First-principles data

A sheet of WS2 was studied in HSE03, where its electron affinity (EA) equals 3.68 eV.
Within GGA-PBEsol, a sheet of Hf2TiS6 is found to have an electron affinity (EA) of 5.59 eV.
A 2D form of GaTe was studied in GGA-PBEsol, where its electron affinity (EA) equals 3.83 eV.
Within GGA-PBEsol, a sheet of Mo2S3Se (remark: doubtful) is found to have an electron affinity (EA) of 3.88 eV.
Within GGA-PBE, a sheet of HfSSe is found to have an electron affinity (EA) of 4.96 eV.
A sheet of InSe (+2.4% biaxial strain in its plane) was studied in rSCAN, where its electron affinity (EA) equals 4.78 eV.
Within HSE06@PBE, a 2D form of Ga$_2$SeS (-1% biaxial strain in its plane) (remark: doubtful) is found to have an electron affinity (EA) of 3.41 eV.
A sheet of Hf3Se5S was studied in HSE06@PBE, where its electron affinity (EA) equals 4.58 eV.